Computed values

amorphous InGaZnO4 (cooled at 3 K/ps), O atom (bonded to 1 In and 2 Zn; 3.59 Å from the defect) at an O vacancy holding two H (charge 0; as two H on metals; the missing O was bonded to 3 Ga; nearest metals Ga at 1.6 Å, Ga at 2.1 Å, Ga at 2.8 Å, Ga at 2.9 Å and Zn at 3.3 Å) / LAK on r²SCAN geometries (remark: such values missed their lab check; a learned potential made the glass; includes a lasting rearrangement of the glass) / quadrupole coupling C_Q of ¹⁷O 3.69 MHz